- trigonal Ga2Ru3Hf (space group P-3m1): r²SCAN volume-normalized absorption cross section of a small nanosphere in water (400–700 nm) 10 μm²/μm³, volume-normalized absorption cross section of a small nanosphere in water (700–1350 nm) 7.0 μm²/μm³
- orthorhombic Al4AuPtSr2 (space group Amm2): r²SCAN volume 22.7 A^3/atom
- CaBeSiO4 (space group Cm): r²SCAN calculated band gap 4.98 eV
- cubic Pt3U3Sb4 (space group I-43d): r²SCAN m_e* (DOS) 5.3 m_0, conduction band effective density of states N_c at 300 K 3.1e+20 per cm³, energy of the next same-spin conduction band above the lowest conduction band 0.01 eV, hole effective mass 1.2 m_0, hole DOS mass m_dh 1.1 m_0, effective density of states in the valence band at 300 K 2.8e+19 per cm³
- cubic Rh4Sr3Si4 (space group I-43m): r²SCAN plasma frequency 2.14 eV, root-mean-square Fermi velocity 2.92 ×10⁵ m/s, ρ_0 × λ 34.4 ×10⁻¹⁶ Ω m²
- LiInGe2O6 (space group C2/c): r2SCAN shifted to the HSE06 gap refractive index for 589 nm light polarised at an angle of 31° to the a-axis 1.79, b-axis refractive index at 589 nm 1.80, index of refraction at 589 nm for light polarized 12° from the c-axis 1.81
- Ta2WSeS5 (space group Cm): r2SCAN+rVV10 N_5d(E_F) of Ta in states/(eV·Ta atom) 1.06, N_5d(E_F) of W in states/(eV·W atom) 1.19, N_4p(E_F) of Se in states/(eV·Se atom) 0.20, N_3p(E_F) of S in states/(eV·S atom) 0.18
- Ba4Te3S (space group P2/c): r2SCAN+rVV10 E_above_hull 31 meV/atom, E_coh 4.60 eV/atom, D_calc 4.95 g cm⁻³, SOC-corrected formation energy -2.162 eV/atom
- triclinic C18H10Cl2O2S2 (space group P-1): r2SCAN+rVV10 E_above_hull 218 meV/atom, E_coh 5.30 eV/atom, D_calc 1.77 g cm⁻³
- orthorhombic Au14AgGe (space group Amm2): r²SCAN calculated band gap 0.00 eV
- FrGdMo2O8 (space group P2/c): r2SCAN+U E_form -2.52 eV/atom
- monoclinic Tl5FrI6 (space group C2/m): r2SCAN+rVV10 francium electric field gradient (V_zz) -4.57 ×10²¹ V/m², EFG asymmetry parameter η at the Fr site 0.13